ZnMn3O4 [P-43m]; PBEsol+SOC (remark: not the ground state; doubtful: it includes the strain energy of another functional's geometry); energy of mixing from ZnO and MnO in the F-43m structure: -18.66 meV/atom